Crystal & Symmetry & Case & Method & Result \\
\hline
monoclinic ordered Li2Ge0.5Si0.5S3 & Cm, No. 8 & - & PBE & lattice constant a 6.837 angstrom; unit-cell parameter b 11.77 angstrom; unit-cell edge length c 6.114 angstrom; density 2.165 g cm⁻³; average nearest-neighbor distance 2.251 angstrom; conventional unit cell angle β 90.34 deg \\
orthorhombic WTaGeSi3(010) surface & Amm2, No. 38 & 9.2 Å slab & PET-OMat-S (machine-learned potential) & γ_surf 1.8 J m-2 \\
wurtzite aluminium nitride & - & lead at the aluminum position, 2.78% Pb doping, +1% biaxial strain in the (0001) plane & PBEsol & lattice constant a 3.138 angstrom; unit-cell edge length c 5.017 angstrom; ⟨d⟩ from the doped site to its 4 NNs 2.236 angstrom; relative change in mean atomic volume 1.145 % \\
orthorhombic B5N2P3(010) surface & Imm2, No. 44 & 7.4 Å slab & LDA & vacuum work function 5.7 eV \\
tetragonal indium monobismuthide & P4/nmm, No. 129 & germanium at the indium position, 12.5% Ge doping & PBEsol & lattice constant a 4.912 angstrom; unit-cell edge length c 4.779 angstrom; ⟨d⟩ from the doped site to its 12 NNs 3.411 angstrom; relative change in mean atomic volume -1.070 % \\
monoclinic calcium gallium carbide CaGa2C2(110) surface & P2/m, No. 10 & 10.2 Å slab & PBEsol & electronic density of states near the Fermi level (within about 0.2 eV) 0.236 states/eV per atom \\
orthorhombic Na2RbBO3 & Pmmn, No. 59 & silicon at the boron position, site fraction 1/4 & PBEsol & total magnetization of the cell 1 μ_B; largest local magnetic moment (spin contribution) 0.065 μ_B \\
hexagonal Rh-Co compound RhCo & P-6m2, No. 187 & - & PBEsol & wavenumber of the lowest-lying optical phonon at the Brillouin zone centre (negative if imaginary) 160.8 cm^-1 \\
rhombohedral ordered MgAl0.25In0.75 & R-3m, No. 166 & - & PET-MAD-S 1.6 (machine-learned potential) & compression modulus 50 GPa \\
rhombohedral ordered Ga0.5Al0.5P & R3m, No. 160 & neutral aluminum-on-phosphorus antisite defect (next to 1 Al and 3 Ga), 28-atom simulation cell, with respect to the elemental phases & PET-OMat-S+D3(BJ) (machine-learned potential) & ΔEf 3.4 eV \\
triclinic MnSb2F12 & P-1, No. 2 & - & rVV10 & magnetic moment per atom 0.3 Bohr magnetons per atom \\
CuZnO2 & P3m1 & F substituting for O (site 3 of 6), 1 in 18 & vdW-DF2 & electronic density of states near the Fermi level (within about 0.4 eV) 0.646 states/eV per atom \\